Compound	System	Theory	Remark	Binding energy of the Cu 2p3/2 photoemission line (zero at the Fermi level, calibrated using one measured line) [eV]	ΔEB(Cu 2p3/2) relative to the substrate line [eV]
uncovered (111) face of copper	surface Cu atom (bonded to 9 Cu, and to B and Cl of the adsorbate; 0.1 Å above the adsorbate-free surface's top heavy atom) beside the adsorbed product of the step BCl3 → BCl2* + Cl*, adsorbed at a surface density of 1.14 × 10¹⁴ per cm²	RPBE ΔSCF on r2SCAN+rVV10 geometries	its lab check passed, but had no case like this; the product may have lower forms	932.69	-0.12